Substitutional phosphorus on the fluorine site in rutile MgF₂ was studied in DD-RSH-CAM (remark: the host's gap may be too wide), where its (2-/1-) CTL above the VBM equals 11.52 eV and its (2-/1-) CTL below the CBM equals 2.68 eV.
An interstitial hydrogen atom in Si was studied in G0W0 from r2SCAN + r2SCAN relaxation energies (remark: not converged with the cell's size; not checked against measurements), where its (1-/1+) CTL above the VBM equals 0.93 eV.